DFT results

## the second transition state in the aqueous cleavage of the Ga-As bond of Ga(OH)2(H2O)-AsH2 (a cluster model of GaAs) by water, no further explicit waters, etchant at 1 mol/L, hydrolysis; at this point: Ga-As breaks
B3LYP-D4/C-PCM results
d(Ga–As) for the bond to the leaving group: 2.920 Å
modulus of the imaginary frequency ωi: 78 cm^-1